First-principles data

Within a collision-limit estimate on CCSD(T)//PBE0-D3(BJ), the gas-phase reaction P(NEt2)3 → P(NEt2)2 + NEt2 (remark: not checked against measurements) is found to have a log10 of an upper bound on the high-pressure rate constant in s⁻¹ at 200 °C of -9.6, a log10 of an upper bound on the high-pressure rate constant in s⁻¹ at 300 °C of -4.2 and a log10 of an upper bound on the high-pressure rate constant in s⁻¹ at 400 °C of -0.4.
Within a collision-limit estimate on r2SCAN-D4//PBE0-D3(BJ), the gas-phase reaction SeH(hmds) → SeH + hmds (hmds: bis(trimethylsilyl)amido) (remark: not checked against measurements) is found to have a log10 of an upper bound on the high-pressure rate constant in s⁻¹ at 200 °C of -6.8, a log10 of an upper bound on the high-pressure rate constant in s⁻¹ at 300 °C of -2.4 and a log10 of an upper bound on the high-pressure rate constant in s⁻¹ at 400 °C of 0.7.